Simulation summary

An N atom (bonded to 2 C and Zr; N-C 1.45 Å, N-Zr 2.08 Å) of intact adsorbed Zr(NMe2)4 on clean Cu(111) (coverage 0.67 × 10¹⁴ cm⁻²) was studied in r2SCAN ΔSCF on r2SCAN+rVV10 geometries (remark: its lab check passed, but had no case like this; the hole is probably overscreened in this small cell; a charge-transfer final state, so the main line may lie higher), where its E_B(N 1s) (E_F = 0, calibrated to one experimental line) equals 397.97 eV.

An N atom (bonded to 3 Si at 1.75 to 1.77 Å; 3.6 Å from the defect's centre; 0.9 Å into the 4H-SiC from the interface) at interstitial H (charge -1; 3.8 Å into the 4H-SiC from the interface) in a stack of SiO2/4H-SiC(11-20) system with nitrogen incorporation was studied in r2SCAN ΔSCF on HSE06 geometries (remark: atoms' shifts narrowly missed their lab check; one small model of the interface), where its N 1s core-electron binding energy (CEBE) from the 4H-SiC VBM, with one-line calibration to experiment equals 395.88 eV.

Within PBEsol ΔSCF on r2SCAN+rVV10 geometries, an N atom (bonded to 3 H, and to Ge of the surface) of intact adsorbed NH3 on pristine p(2×2)-reconstructed Ge(100) with buckled dimers (coverage 0.78 × 10¹⁴ cm⁻²) is found to have a N 1s BE (vs. E_vac of the adsorbate-free surface, one-point calibration to experiment) of 406.00 eV.

Within r2SCAN ΔSCF on r2SCAN+rVV10 geometries, an N atom (in a molecule with no bond to the surface; bonded to C and W; one of 2 alike) of intact adsorbed W(NtBu)2(NMe2)2 on α-cristobalite SiO2(101) surface with 2.4 OSi(CH3)3 and 2.4 OH groups per nm² (coverage 0.61 × 10¹⁴ cm⁻²) (remark: its lab check passed, but had no case like this; one of several forms of this termination) is found to have a N 1s BE (vs. E_vac of the adsorbate-free surface, one-point calibration to experiment) of 401.30 eV.

Within RPBE ΔSCF on r2SCAN+rVV10 geometries, an N atom (in C9H24N3Zr; bonded to 2 C and Zr, and to Ti of the surface; one of 2 alike) of the adsorbed product of the step Zr(NEtMe)4 → Zr(NEtMe)3* + NEtMe* on clean TiN(100) (coverage 0.86 × 10¹⁴ cm⁻²) (remark: its lab check passed, but had no case like this; the product may have lower forms; the hole is probably overscreened in this small cell) is found to have an E_B(N 1s) (E_F = 0, calibrated to one experimental line) of 399.01 eV and a N 1s core-level shift with respect to the substrate line of 1.80 eV.

An N atom (in C11H22HfN3; bonded to 2 C and Hf, and to Si of the surface; one of 2 alike) of reacted HfCp(NMe2)3 (split into C11H22HfN3 (on N and Si) and H (on N)) on bare β-Si3N4(0001) (coverage 0.67 per nm²) was studied in PBEsol ΔSCF on r2SCAN+rVV10 geometries (remark: its lab check passed, but had no case like this; the surface is metastable, as it has a lower form; other products may be lower), where its N 1s BE (vs. E_vac of the adsorbate-free surface, one-point calibration to experiment) equals 404.79 eV and its N 1s core-level shift with respect to the substrate line equals 1.98 eV.

Within r2SCAN ΔSCF on r2SCAN+rVV10 geometries, an N atom (in C4H12NSi; bonded to 2 C and Si) of reacted SiMe3(NMe2) (split into C4H12NSi (on C) and CH3 (on C)) on bare diamond(100), with symmetric dimers (2×1) (coverage 0.99 per nm²) (remark: its lab check passed, but had no case like this; other products may be lower) is found to have a N 1s BE (vs. E_vac of the adsorbate-free surface, one-point calibration to experiment) of 404.09 eV.

A surface N atom (bonded to 2 H and Hf, and to Hf of the adsorbate; donating an H bond to O; 0.6 Å above the adsorbate-free surface's top heavy atom) beside reacted Hf(NMe2)4 (turned into C8H25HfN4 (with H from the slab, on N and O)) on aminated monoclinic HfO2(001) (bridging NH2: 3.8 nm⁻², bridging OH: 3.8 nm⁻²) (coverage 0.95 × 10¹⁴ cm⁻²) was studied in HSE06 ΔSCF on r2SCAN+rVV10 geometries (remark: its lab check passed, but had no case like this; the surface is metastable, as it has a lower form; other products may be lower), where its N 1s BE (vs. E_vac of the adsorbate-free surface, one-point calibration to experiment) equals 402.17 eV.

Within r2SCAN ΔSCF on r2SCAN+rVV10 geometries, an N atom (in C4H12GaN2; bonded to 2 C and Ga, and to Zn of the surface) of the adsorbed product of the step O-H* + Ga(NMe2)3 → O-Ga(NMe2)2* + HNMe2 on hydroxylated wurtzite ZnO(0001), with 5.6 bridging OH per nm² (coverage 0.92 per nm²) (remark: its lab check passed, but had no case like this; the slab has an unscreened polarization field; the slab's own field lowers the top's lines by roughly 0.2 eV against the substrate's; the product may have lower forms) is found to have a N 1s BE (vs. E_vac of the adsorbate-free surface, one-point calibration to experiment) of 401.66 eV.

An N atom (bonded to C and W) of intact adsorbed W(NtBu)2(NMe2)2 on amorphous Al2O3 with a surface OH density of 7.2 nm⁻² (coverage 0.45 × 10¹⁴ cm⁻²) was studied in HSE06 ΔSCF on r2SCAN+rVV10 geometries (remark: its lab check passed, but had no case like this; one small patch, and a learned potential made the glass; the surface is metastable, as it has a lower form; at best metastable, as a reacted form is lower), where its N 1s BE (vs. E_vac of the adsorbate-free surface, one-point calibration to experiment) equals 402.87 eV.

An N atom (in C6H18N3Sn; bonded to 2 C and Sn, and to Si of the surface) of reacted Sn(NMe2)4 (split into C6H18N3Sn (on Ge and Si) and C2H6N (on Si)) on bare Si0.5Ge0.5(100), with buckled dimers (p(2×2)) (coverage 0.82 per nm²) was studied in r2SCAN ΔSCF on r2SCAN+rVV10 geometries (remark: its lab check passed, but had no case like this; one random arrangement of the alloy; other products may be lower), where its N 1s BE (vs. E_vac of the adsorbate-free surface, one-point calibration to experiment) equals 404.28 eV.

An N atom (in a molecule with no bond to the surface; bonded to 2 C and Si) of intact adsorbed SiMe3(NEt2) on H/Ru(0001) (1 ML, fcc hollow) (coverage 0.99 × 10¹⁴ cm⁻²) was studied in PBEsol ΔSCF on r2SCAN+rVV10 geometries (remark: its lab check passed, but had no case like this; at best metastable, as a reacted form is lower; the hole is probably overscreened in this small cell), where its E_B(N 1s) (E_F = 0, calibrated to one experimental line) equals 397.76 eV.

An N atom (in C6H16N2Ti; bonded to 2 C and Ti; one of 2 alike) of the adsorbed product of the step O-H* + O-Ti(NEtMe)3* → (O)2Ti(NEtMe)2* + HNEtMe (earlier: Ti(NEtMe)4 binds at O-H and loses NEtMe as HNEtMe) on hydroxylated (001) surface of anatase TiO2 with 4.7 terminal OH groups per nm² (coverage 0.78 × 10¹⁴ cm⁻²) was studied in HSE06 ΔSCF on r2SCAN+rVV10 geometries (remark: its lab check passed, but had no case like this; the real surface's full reconstruction is left out; the product may have lower forms), where its N 1s BE (vs. E_vac of the adsorbate-free surface, one-point calibration to experiment) equals 403.16 eV.

Within PBEsol ΔSCF on HSE06 geometries, an added N atom (bonded to 1 H at 1.03 Å, 1 Ga at 1.92 Å, 1 Zn at 2.02 Å and 2 Al at 2.08 to 2.20 Å; 0.3 Å into the amorphous InGaZnO4 from the interface) at N on O's site with added H (charge 0; 0.7 Å into the amorphous InGaZnO4 from the interface) in a stack of amorphous Al2O3 on amorphous InGaZnO4 (remark: atoms' shifts narrowly missed their lab check; one small model of the interface; includes a wider rearrangement of the stack) is found to have a N 1s core-electron binding energy (CEBE) relative to E_v of amorphous InGaZnO4, after one-point calibration to experiment of 395.89 eV.

A surface N atom (bonded to 2 H and Ga, and to Hf of the adsorbate; 0.1 Å above the adsorbate-free surface's top heavy atom; one of 2 alike) beside intact adsorbed HfCl4 on GaN(10-10), with one NH2 on each top Ga and one H on each top N (coverage 1.01 per nm²) was studied in PBEsol ΔSCF on r2SCAN+rVV10 geometries (remark: its lab check passed, but had no case like this), where its N 1s BE (vs. E_vac of the adsorbate-free surface, one-point calibration to experiment) equals 402.66 eV and its N 1s core-level shift with respect to the substrate line equals 1.42 eV.

Within HSE06 ΔSCF on r2SCAN+rVV10 geometries, an N atom (bonded to 2 C, and to Si of the surface) of intact adsorbed pyridine on bare Si(111), with adatoms and rest atoms (2×2) (coverage 0.65 per nm²) (remark: the real surface's full reconstruction is left out) is found to have a N 1s BE (vs. E_vac of the adsorbate-free surface, one-point calibration to experiment) of 403.44 eV.

Within HSE06 ΔSCF on r2SCAN+rVV10 geometries, an N atom (bonded to 2 C and Hf; accepting an H bond from N; one of 4 alike) of intact adsorbed Hf(NMe2)4 on a-Si2N2O whose surface holds 1.7 NH2, 3.4 OH and 3.4 NH per nm² (coverage 0.85 × 10¹⁴ cm⁻²) (remark: its lab check passed, but had no case like this; one small patch, and a learned potential made the glass; the surface is metastable, as it has a lower form) is found to have a N 1s BE (vs. E_vac of the adsorbate-free surface, one-point calibration to experiment) of 402.56 eV and a N 1s core-level shift with respect to the substrate line of 0.30 eV.

Within r2SCAN ΔSCF on r2SCAN+rVV10 geometries, an N atom (in C2H8N, which has no bond to the surface; bonded to 2 H and 2 C; donating 2 H bonds to S) of reacted HNMe2 (turned into C2H8N (with H from the slab, with no bond to the surface)) on zinc-blende ZnS(110) with one H2S per top-layer Zn, one third dissociated to SH + H (coverage 0.82 × 10¹⁴ cm⁻²) (remark: its lab check passed, but had no case like this; the surface is metastable, as it has a lower form; other products may be lower) is found to have a N 1s BE (vs. E_vac of the adsorbate-free surface, one-point calibration to experiment) of 406.74 eV.

Within r2SCAN ΔSCF on r2SCAN+rVV10 geometries, an N atom (in C6H17HfN2O; bonded to 2 C and Hf; one of 2 alike) of the adsorbed product of the step O-Hf(NEtMe)3* + H2O → O-Hf(NEtMe)2(OH)* + HNEtMe (earlier: Hf(NEtMe)4 binds at O-H and loses NEtMe as HNEtMe) on OH-terminated m-ZrO2(001) (7.5 bridging OH nm⁻²) (coverage 0.93 × 10¹⁴ cm⁻²) (remark: its lab check passed, but had no case like this; the product may have lower forms) is found to have a N 1s BE (vs. E_vac of the adsorbate-free surface, one-point calibration to experiment) of 402.14 eV.

Within PBEsol ΔSCF on r2SCAN+rVV10 geometries, an N atom (in C2H6N; bonded to 2 C, and to 2 Ti of the surface) of reacted SiMe2(NMe2)2 (split into C4H10NSi (on Ti), 2 × H (on Ti) and C2H6N (on Ti)) on bare Ti(0001) (coverage 0.84 per nm²) (remark: its lab check passed, but had no case like this; other products may be lower) is found to have an E_B(N 1s) (E_F = 0, calibrated to one experimental line) of 398.73 eV.

Within r2SCAN ΔSCF, an N atom (bonded to 4 Ti at 2.05 to 2.12 Å and 1 Hf at 2.17 Å; 2.2 Å from the defect's centre; in the electrode's outer plane) at a Ti vacancy (in the electrode's outer plane) in a stack of amorphous HfO2 layer between (001)-oriented TiN electrodes (remark: atoms' shifts narrowly missed their lab check; one small model of the interface; the stack has a lower, rebuilt form) is found to have a N 1s core-electron binding energy (CEBE) from the Fermi level, with one-line calibration to experiment of 396.75 eV and a N 1s core-electron binding energy (CEBE) minus its mean inside the electrode without the defect of -0.38 eV.

Within PBEsol ΔSCF on r2SCAN+rVV10 geometries, an N atom (in C4H12N2Si; bonded to 2 C and Si, and to Ir of the surface) of reacted SiH2(NMe2)2 (split into C4H12N2Si (on Ir and O), H (on O) and H (on Ir)) on Ir(111), with a quarter layer of O in fcc hollows (2×2) (coverage 0.98 per nm²) (remark: its lab check passed, but had no case like this; other products may be lower) is found to have an E_B(N 1s) (E_F = 0, calibrated to one experimental line) of 399.01 eV.

An N atom (in C9H24HfN3; bonded to 2 C and Hf, and to Al of the surface; one of 2 alike) of reacted Hf(NEtMe)4 (split into C9H24HfN3 (on Al and N) and C3H8N (on Al)) on bare AlN(10-10) (coverage 0.59 per nm²) was studied in HSE06 ΔSCF on r2SCAN+rVV10 geometries (remark: its lab check passed, but had no case like this; other products may be lower), where its N 1s BE (vs. E_vac of the adsorbate-free surface, one-point calibration to experiment) equals 403.57 eV and its N 1s core-level shift with respect to the substrate line equals 2.45 eV.

An added N atom (bonded to 1 N at 1.25 Å and 2 Ga at 1.88 to 1.92 Å; 1.1 Å into the amorphous InGa3Zn2O8 from the interface) at an O vacancy with 2 N in place of 2 O beside it (charge +6; 0.5 Å into the amorphous InGa3Zn2O8 from the interface) in a stack of non-crystalline HfO2 layer over a non-crystalline InGa3Zn2O8 underlayer was studied in PBEsol ΔSCF on HSE06 geometries (remark: atoms' shifts narrowly missed their lab check; one small model of the interface; includes a wider rearrangement of the stack; an unsure alignment; atoms move off their sites; the defect has rebonded away from its first site; a final state kept from drawing electrons into an empty level), where its N 1s core-electron binding energy (CEBE) relative to E_v of amorphous InGa3Zn2O8, after one-point calibration to experiment equals 398.32 eV.